We ran PW6B95-D3(BJ)//ωB97X-D3(BJ) on the pre-reactive complex for the protonolysis reaction W(OH)3Br2 + H2O → W(OH)4Br + HBr in the gas phase (spin-1/2 state) (remark: not checked against measurements; strong spin-orbit coupling is left out) and found that its enthalpy at 298 K relative to the separated reactants is -59.8 kJ/mol.